formula, symmetry, functional, remark, result
interface of In0.5Ga0.5As0.9375Sb0.0625 with In0.25Al0.75As0.5Sb0.5 on InP(001), -, HSE06+SOC, -, ΔEc (In0.25Al0.75As0.5Sb0.5 relative to In0.5Ga0.5As0.9375Sb0.0625) 0.951 eV; ΔEv (In0.5Ga0.5As0.9375Sb0.0625 relative to In0.25Al0.75As0.5Sb0.5) -0.0684 eV; calculated band gap Eg of In0.5Ga0.5As0.9375Sb0.0625 0.562 eV; calculated band gap Eg of In0.25Al0.75As0.5Sb0.5 1.44 eV
Fm-3m Al(111) on Cmcm MgTi2O5(001), -, r2SCAN+rVV10 with HSE06 band edges, this method failed a lab check: a barrier's change between two metals on one substrate, Ec − EF at the interface 0.550 eV; EF − Ev at the interface 3.90 eV
P63/mmc GaS(0001) on Imma Zn2SnO4(101) [spinel (111)], -, r2SCAN+rVV10 with HSE06 band edges, -, ΔEv (GaS relative to Zn2SnO4) -0.539 eV; ΔEc (GaS relative to Zn2SnO4) -1.08 eV
Fm-3m CaS(100) on I-42d CuInSe2(110), -, r2SCAN+rVV10 with HSE06 band edges, -, ΔEv (CaS relative to CuInSe2) -1.32 eV; ΔEc (CaS relative to CuInSe2) 1.33 eV
"RbBr(100)/CsPbF3(100), lattice match 3", -, r2SCAN+rVV10 with HSE06 band edges, -, ΔEv (RbBr relative to CsPbF3) -1.87 eV; ΔEc (RbBr relative to CsPbF3) 0.730 eV
LaPt2(111)/KBr(100), -, r2SCAN+rVV10, -, shortest nearest-neighbour distance across the interface 2.70 angstrom; interfacial dipole shift 1.99 eV
"TiW(100) [bcc (100)]/MgF2(110), lattice match 4", -, r2SCAN+rVV10, this method failed a lab check: work of separation, separation work 0.927 J/m^2
LaSc26Bi13, Amm2, DFT-r2SCAN, -, r2SCAN-calculated adhesion work W_adh at the interface with MgO(001) 0.54 J/m^2
KZnF3(100)/Cu3NbSe4(100), -, r2SCAN+rVV10, -, shortest nearest-neighbour distance across the interface 1.92 angstrom
ScPt3(100)/CsGeI3(11-20), -, r2SCAN+rVV10, this method failed a lab check: work of separation, separation work 1.32 J/m^2
Pa-3 PdAs2(100) on Pm-3m BaSnO3(100), -, r2SCAN+rVV10 with HSE06 band edges, this method failed a lab check: a barrier's change between two metals on one substrate, Ec − EF at the interface -0.191 eV; EF − Ev at the interface 2.78 eV
GaP(100)/SiO2(001) [P4_12_12], -, r2SCAN+rVV10 with HSE06 band edges, -, ΔEv (GaP relative to SiO2) 3.41 eV; ΔEc (GaP relative to SiO2) -1.94 eV
amorphous HfO2 with a Pt3Cu metal gate, -, DFT-r2SCAN, a learned potential made the glass; this method failed a lab check: effective work function on HfO₂, effective workfunction Φ_eff 4.90 eV
"P42/mnm MgF2(100) on C2/m Zn2V2O7(110), fit 2", -, r2SCAN+rVV10, -, separation work 0.754 J/m^2; shortest nearest-neighbour distance across the interface 1.92 angstrom; interfacial dipole shift 0.484 eV
1L-MoSi2N4 on a Ti(10-11) electrode, -, r2SCAN+rVV10, -, rigid work of separation 0.936 J/m^2; interfacial spacing 2.21 angstrom; work function Φ of the contact 4.16 eV; vacuum level (VL) shift due to the added sheet -0.735 eV
amorphous SiO2 with a Pt3Re metal gate, -, DFT-r2SCAN, a learned potential made the glass, effective workfunction Φ_eff 4.97 eV; work function of the separated electrode 5.13 eV; unrelaxed work of adhesion 0.551 J/m^2
Fm-3m LiBr(100) on I4/mmm Dy2O2Te(101), -, r2SCAN+rVV10 with HSE06 band edges, 4f levels left out, ΔEv (LiBr relative to Dy2O2Te) -2.87 eV; ΔEc (LiBr relative to Dy2O2Te) 1.60 eV
ZnGa2O4(110)/Zn2SnO4(010) [spinel (110)], -, r2SCAN+rVV10, -, separation work 1.88 J/m^2; shortest nearest-neighbour distance across the interface 1.92 angstrom; interfacial dipole shift -0.150 eV
interface of CdSe with Zn0.25Mg0.75Se0.625Te0.375 on Zn0.125Cd0.875Se(001), -, HSE06+SOC, -, ΔEc (Zn0.25Mg0.75Se0.625Te0.375 relative to CdSe) 1.20 eV; ΔEv (CdSe relative to Zn0.25Mg0.75Se0.625Te0.375) 0.00418 eV; calculated band gap Eg of CdSe 1.37 eV; calculated band gap Eg of Zn0.25Mg0.75Se0.625Te0.375 2.58 eV
tetragonal Ni4Hg2ZnAl2, I4/mmm, DFT-PBEsol, -, volume per atom 13.4 Å3/atom
SrMoO4(112)/YNbO4(010), -, r2SCAN+rVV10, -, separation work 0.908 J/m^2; shortest nearest-neighbour distance across the interface 2.28 angstrom; interfacial dipole shift -0.453 eV
Hf(10-11)/BaSnO3(110), -, r2SCAN+rVV10, -, shortest nearest-neighbour distance across the interface 1.97 angstrom; interfacial dipole shift -0.00110 eV
LaSn3(110)/WS2(0001), -, r2SCAN+rVV10, -, shortest nearest-neighbour distance across the interface 3.10 angstrom; interfacial dipole shift -1.03 eV
Y4C5(100)/KH(110), -, r2SCAN+rVV10 with HSE06 band edges, this method failed a lab check: a barrier's change between two metals on one substrate, Ec − EF at the interface 1.29 eV; EF − Ev at the interface 3.22 eV
Ru3Ti on amorphous Al2O3, -, DFT-r2SCAN, a learned potential made the glass; this method failed a lab check: effective work function on HfO₂, effective workfunction Φ_eff 4.24 eV
Pt3Si(110)/monoclinic ZrO2(110), -, r2SCAN+rVV10, -, shortest nearest-neighbour distance across the interface 1.69 angstrom; interfacial dipole shift 1.80 eV
Nb3Te4(11-20)/SnS2(0001), -, r2SCAN+rVV10 with HSE06 band edges, this method failed a lab check: a barrier's change between two metals on one substrate, Ec − EF at the interface 0.437 eV; EF − Ev at the interface 1.85 eV
monolayer WSSe stacked on monolayer HfS2, -, HSE06 with r2SCAN's spin-orbit shift, -, calculated band gap Eg of HfS2 2.01 eV; calculated band gap Eg of WSSe 1.90 eV
cubic CdS(100)/OsP2(101), -, r2SCAN+rVV10 with HSE06 band edges, -, ΔEv (CdS relative to OsP2) -1.01 eV; ΔEc (CdS relative to OsP2) -0.275 eV
Nb(110) on ZrO2(−111) (baddeleyite structure), -, r2SCAN+rVV10 with HSE06 band edges, -, Ec − EF at the interface 1.26 eV
F-43m ZnTe(110) on R-3m RbTbSe2(10-14), -, r2SCAN+rVV10, -, separation work 0.398 J/m^2; shortest nearest-neighbour distance across the interface 2.50 angstrom; interfacial dipole shift 1.08 eV
Fm-3m BaF2(110) on P21/c LaTaO4(001), -, r2SCAN+rVV10, -, separation work 0.839 J/m^2; shortest nearest-neighbour distance across the interface 2.09 angstrom; interfacial dipole shift -1.76 eV